With r2SCAN, we obtain for Fe2MnGa in P4/mmm an electric field gradient Vzz at Ga of 0.15 ×10²¹ V/m², a gallium electric field gradient (EFG) asymmetry parameter of 0.00, an abs(CQ) for Ga of 0.618 MHz and a highest zero-field quadrupole resonance frequency of the Ga nuclei of 0.309 MHz. With r2SCAN, we obtain for YIrAl in Pnma, no. 62 an elastic constant C11 of 184 GPa, an elastic constant C12 of 111 GPa, an elastic constant C13 of 84.6 GPa, an elastic constant C22 of 170 GPa, an elastic constant C23 of 118 GPa and an elastic constant C33 of 186 GPa. Calculations on Sr2PtAu3Ge4 in P-4m2 with r2SCAN yield a formation energy of -0.57 eV atom⁻¹. With HSE06, we obtain for C6H5AsN2S2 in P-1 a calculated smallest direct gap of 2.23 eV and a calculated Eg (with SOC) of 2.20 eV. With r2SCAN, we obtain for TiV3S8 in P63mc a density of states at the Fermi energy of 0.18 per eV per atom. With r2SCAN+U, we obtain for SrCaMnTiO₆ in Pma2, no. 28 an energy offset ΔE to the next same-spin valence band of 0.00 eV. Calculations on ScRuB₄ in Cmmm, no. 65 with r2SCAN yield an elastic constant C11 of 563 GPa, an elastic constant C12 of 88.7 GPa, an elastic constant C13 of 115 GPa, an elastic constant C22 of 531 GPa, an elastic constant C23 of 124 GPa and an elastic constant C33 of 451 GPa. Calculations on Sr₃Cu₁₁ in Immm, no. 71 with r2SCAN yield an avg. Bader charge (Sr) of 1.34 e and an avg. Bader charge (Cu) of -0.37 e. With r2SCAN+rVV10, we obtain for C4H6CuN8 in P21/c an electron effective mass along [010] of 13 m_e and an effective electron mass at 5° to the c direction of 24 m_e. Calculations on Mg3Ni6Ga2 in Im-3m with r2SCAN yield an average volume per atom of 13.8 Å³ per atom. With r2SCAN, we obtain for Ca₄Ir₈As₇ in P2₁/m, no. 11 a free-carrier plasma energy without interband screening of 2.12 eV, a lowest of the three principal unscreened plasma energies of 1.29 eV, a first (lowest) plasmon energy of 19.11 eV, a solar absorptance at zero transmittance of 51 %, a daylight transmission at 10 nm thickness of 28 % and a spectral extent of optical hyperbolicity of 0.00 eV. With r2SCAN+rVV10, we obtain for SrCaSe₂ in P4/mmm, no. 123 a compression modulus of 50 GPa. Calculations on Hf₃Pt₃Sb₄ in I-43d, no. 220 with r2SCAN yield a first-neighbor distance r(Pt–Sb) of 2.67 Å and a first-neighbor distance r(Hf–Pt) of 2.88 Å. Calculations on MoO₂F₂ in Pmc2₁, no. 26 with r2SCAN+rVV10 yield a 4d-projected electron count per Mo site in the occupied bands of 3.2, an occupied Mo 4d band center relative to the valence band maximum of -4.29 eV, a 2p-projected electron count per O site in the occupied bands of 4.6, an occupied O 2p band center relative to the valence band maximum of -2.38 eV, a 2p-projected electron count per F site in the occupied bands of 5.4 and an occupied F 2p band center relative to the valence band maximum of -2.86 eV. With r2SCAN, we obtain for TiNiPtGa in F-43m, no. 216 a bare plasma frequency ωpl of 3.94 eV, an RMS Fermi velocity of 3.27 ×10⁵ m/s and a product of resistivity and mean free path of 10.8 ×10⁻¹⁶ Ω m². Calculations on K₂NaAlO₃ in Cmme, no. 67 with HSE06 yield a calculated smallest direct gap of 4.90 eV and a calculated Eg (with SOC) of 4.76 eV. Calculations on Y₃Te₄ in Pbam, no. 55 with r2SCAN+rVV10 yield a calculated Eg (with SOC) of 0.00 eV. Calculations on Ba₈P₄OF₂ in I4/mmm, no. 139 with r2SCAN+rVV10 yield a CBM effective mass of 0.58 m_e. Calculations on SrCaNi₂ in Amm2, no. 38 with r2SCAN yield an average Bader volume per Sr atom of 21.9 Å3, an average Bader volume per Ca atom of 16.8 Å3 and an average Bader volume per Ni atom of 28.5 Å3. Calculations on TlFeMo₂O₈ in Pnma, no. 62 with r2SCAN+U yield an energy above the convex hull of 0.0 meV per atom, a mass density of 5.10 g/cm^3 and a formation enthalpy with spin-orbit coupling of -1.785 eV atom⁻¹. Calculations on LaRhAgSn2 in P4/nmm with r2SCAN yield an average volume per atom of 23.2 Å³ per atom. Calculations on MgMn₃TiO₈ in Cm, no. 8 with r2SCAN+U yield a Curie–Weiss temperature of -25 K. Calculations on K₂MnSnBr₆ in R-3, no. 148 with r2SCAN+U+rVV10 yield a formation energy of -1.40 eV atom⁻¹. Calculations on CaYAlO₄ in I4mm, no. 107 with HSE06 yield a calculated bandgap of 5.14 eV. With r2SCAN, we obtain for CaSc₂In₃ in P4/mmm, no. 123 an absorption cross section per unit volume of a small sphere in water from 400 to 700 nm of 17 μm²/μm³ and an absorption cross section per unit volume of a small sphere in water from 700 to 1350 nm of 5.0 μm²/μm³. Calculations on Au₆Zn₈Ga in R-3, no. 148 with r2SCAN yield an Au 5d contribution to N(EF) in states per eV per Au atom of 0.053, a Zn 3d contribution to N(EF) in states per eV per Zn atom of 0.006, a Ga 4s contribution to N(EF) in states per eV per Ga atom of 0.074 and a Ga 4p contribution to N(EF) in states per eV per Ga atom of 0.44. With r2SCAN+rVV10, we obtain for C₁₂H₁₆Br₂CuN₄O₂ in P-1, no. 2 an electron effective mass at 28° from the normal to the bc plane of 27 m_e. Calculations on WMo5 in C2/m with r2SCAN (remark: metallic, and in good metals electrons carry most of the heat) yield a Wiedemann–Franz electronic thermal conductivity at 300 K of 130 W/(m K), a K/μ of 2.11, a compressional wave velocity of 6.26 km s⁻¹, a shear sound velocity of 3.37 km s⁻¹, an average sound velocity of 3.77 km s⁻¹, a Debye temperature θD of 448 K and a minimum phonon thermal conductivity of 1.2 W/(m K). With r2SCAN+U, we obtain for RbCeBr₃ in Pnma, no. 62 a Nv at 300 K of 8.3e+19 cm^-3 and an energy offset ΔE to the next same-spin valence band of 0.00 eV. Calculations on VMn in Pm-3m with r2SCAN yield a magnetization M of 0.10 μ_B/atom. With r2SCAN+U, we obtain for YCoFeO₅ in P2₁/c, no. 14 an elastic constant C44 of 79.7 GPa, an elastic constant C55 of 79.4 GPa, an elastic constant C66 of 85.7 GPa, an elastic constant C15 of 1.3 GPa, an elastic constant C25 of -0.7 GPa and an elastic constant C35 of 4.4 GPa. With r2SCAN, we obtain for PrNiP in P6₃/mmc, no. 194 a first-neighbor distance r(Ni–P) of 2.29 Å, a first-neighbor distance r(Pr–Ni) of 3.07 Å and a first-neighbor distance r(Pr–P) of 3.07 Å.